{"compound": "Ba3NiO4", "space_group": "R-3c", "method": "mBEEF", "largest spin moment on one atom [μB]": 1.375}
{"compound": "PdCuAg6", "space_group": "Fmmm", "method": "PET-OMAD-S (machine-learned potential)", "volume [Å³ per atom]": 15.7}
{"compound": "MnNiS4", "space_group": "C2/m", "method": "vdW-DF-cx", "density of states within about 0.4 eV of the Fermi level [states/eV per atom]": 0.457, "spin polarisation near the Fermi level [%]": -23.03, "largest spin moment on one atom [μB]": 2.450}
{"compound": "nickelous oxalate", "space_group": "P21/c", "system": "nickel-site cobalt, 1-in-4 replacement", "method": "DFT-r2SCAN", "remark": "not the ground state", "net spin moment of the cell [μB]": 9, "largest spin moment on one atom [μB]": 2.642}
{"compound": "BaAu2InBi(100) surface", "space_group": "I-4m2", "system": "slab thickness = 4.7 Å", "method": "DFT-r2SCAN", "surface energy [J/m²]": 0.55}
{"compound": "Cs3RbNa2As2", "space_group": "P3m1", "method": "MS-B86bl", "calculated smallest direct gap [eV]": 0.723}
{"compound": "Mn3Al4", "space_group": "I4/mmm", "system": "manganese-site zinc (8-fold site), 1-in-15 replacement", "method": "DFT-r2SCAN", "largest spin moment on one atom [μB]": 3.511}
{"compound": "La3Zn2Al(110) surface", "space_group": "P4/mmm", "system": "slab thickness = 10.4 Å", "method": "DFT-HSE06", "work function [eV]": 2.95}
{"compound": "AgCN4H4", "space_group": "P-1", "system": "neutral hydrogen-site vacancy (site 3 of 4), 40 atoms per supercell", "method": "r2SCAN+D3(BJ)", "mean outward shift of the defect site's first shell of neighbours [Å]": 0.028, "largest shift of a host atom [Å]": 1.515}
{"compound": "Rb3LaCl6(010) surface", "space_group": "C2/m", "system": "slab thickness = 8.0 Å", "method": "DFT-PBEsol", "electron affinity [eV]": 1.88}
{"compound": "LiScPdGe", "space_group": "F-43m", "system": "(110) surface, 6.6 Å film", "method": "DFT-PBEsol", "work function [eV]": 3.10}
{"compound": "VMoPt4Si6", "space_group": "Pm", "system": "neutral silicon-site vacancy (site 1 of 6), 24-atom supercell, elemental reference states", "method": "DFT-HSE06", "remark": "doubtful: it includes the strain energy of another functional's geometry", "formation energy [eV]": 3.25}